Simulation summary

## Sc2S3 in R-3c, +1.6% biaxial strain in the (11-20) plane
GGA-PBEsol results
static relative permittivity: 24.2